Calculated properties

[HSE06 on r2SCAN+rVV10 geometries] a parallel bilayer of CdCl2 on SnSe2 in AbC AbC stacking, sites lettered from the bottom, anions in capitals, strained to a common lattice (remark: not checked against measurements): calculated Eg = 1.5 eV
[HSE06 on r2SCAN+rVV10 geometries] cation-deficient wurtzite AlN with 2.08% of cation sites vacant to compensate Si on 6.25% of cation sites, (0001) film, -2% biaxial strain, one Al44Si3N48 SQS, lowest-barrier unconstrained switching path found, 48 f.u.: calculated Eg (at the transition state) = 4.2 eV
[rev-vdW-DF2 with spin-orbit coupling] ML SnS2/ML In2Te3 vdW heterostructure (In2Te3 in the polar α-In2Se3 phase), 2×2/√3×√3 stacking, 30° rotation, mismatch taken up by the polar layer, its sixfold-coordinated side facing SnS2 and its dipole pointing away (remark: not checked against measurements; rough, as the gap is nearly or fully closed): calculated Eg = 0.0 eV
[HSE06 on r2SCAN+rVV10 geometries] Y-doped wurtzite AlN (16.7% of cations replaced), dopants in full columns along [0001], stress: 0, cell: Al40Y8N48, polarization reversal path: lowest found without constraints, formula units switched: 48: calculated Eg (at the transition state) = 4.0 eV
[HSE06 on r2SCAN+rVV10 geometries] rs-ZnO with 8.33 cation% Na and 8.33 cation% In, 0 GPa, Zn40Na4In4O48 quasirandom supercell, single configuration (remark: this method missed its lab check): calculated Eg (counting any defect levels) = 2.6 eV
[DFT-LDA] antipolar orthorhombic (Pbca) ZrO2 with Se on 1.56% of the anion sites, σ = 0, Zr32O63Se supercell (remark: not checked against measurements): calculated Eg (counting any defect levels) = 2.6 eV
[GGA-PBEsol] antipolar orthorhombic (Pbca) Hf0.5Zr0.5O2 doped with 3.12 cat.% Be, charge-compensated by oxygen vacancies on 1.56% of the O sites, 0% biaxial strain relative to the polar phase's (111) plane, lowest-energy orientation for this phase, one Zr16Hf15BeO63 SQS cell (remark: not checked against measurements): calculated Eg (counting any defect levels) = 3.9 eV
[HSE06 on r2SCAN+rVV10 geometries] wurtzite AlN with Zn on 8.33% of the cation sites and Hf on 8.33% of the cation sites, (0001) film at -3% biaxial strain, one quasi-random Al40Zn4Hf4N48 cell, lowest unconstrained path found for polarization reversal in 48 formula units: calculated Eg (at the transition state) = 3.6 eV